| Crystal | Case | Functional | Remark | Largest substrate-atom displacement u_max at the instant the emitted NH3 gets clear [angstrom] |
|---|---|---|---|---|
| surface obtained by adding 22.4 H atoms per nm² to the bare (100) face of TiN | recoil ejection of NH3 from the surface, T = 0 K, supercell area 0.71 nm², one trajectory following a 1.163 eV outward normal recoil of the whole NH3 species, with its N atom 0.64 Å deeper than the topmost atom and 1 N–Ti bond to the surface | r2SCAN molecular dynamics | may be off, as the trajectory didn't conserve energy well | 0.18 |